Formula & Case & Theory & Remark & log₁₀(k$_{TST}$/s⁻¹) per bond (80 °C, [etchant] = 1 M) \\
\hline
aqueous cleavage of the Si-O bond of SiH2(SiH3)-OH (a cluster model of silicon) by F⁻ & 3 further explicit waters, etchant at 1 mol/L, associative path & LC-ωPBE-D3(BJ)/SMD//B3LYP-D4 & this method missed its lab check; the change with temperature is unreliable; rough, as its top isn't a saddle & -1.4 \\
HF-mediated hydrolytic cleavage of the Si–Cl bond of SiCl$_{3}$-Cl in water & 3 further explicit waters, etchant at 1 mol/L, associative path & r²SCAN-D4/SMD//B3LYP-D4 & this method missed its lab check; the change with temperature is unreliable & 3.6 \\